Simulation summary

GGA-PBEsol run on Y₂Hf₂O₇ (space group C2/m, No. 12), V(O) (q = 0) (4-fold site), relative to the pure elements, supercell of 33 atoms finished: defect formation energy = 6.56 eV
HSE06@PBE run on low quartz (SiO₂), (0001) slab, 7.3 Å thick film finished: EA = 4.34 eV [experiment: SiO2 (amorphous): electron affinity = 0.9 eV (300 K, approximate)]